| Compound | Functional | ΔS‡ (298 K, 1 bar, singlet path, vs. separated reactants) [J/(mol K)] | ΔZPVE from the separated reactants to the singlet TS [kJ mol⁻¹] |
|---|---|---|---|
| gas-phase proton-transfer reaction SiH3N(CH3)2 + CH3C(O)OH → SiH3OC(CH3)(O) + HN(CH3)2 | ωB97X-D3(BJ) | -183.5 | -1.6 |